Computed values

## Ta48Ge15Sb (P1, no. 1), single antimony impurity atom
r2SCAN meta-GGA results
solution energy E_sol of the solute: 0.22 eV
dopant solution energy at the solubility limit: 0.88 eV
change in supercell volume induced by a single dopant atom: 7.4 Å3
dopant–vacancy binding energy: 0.75 eV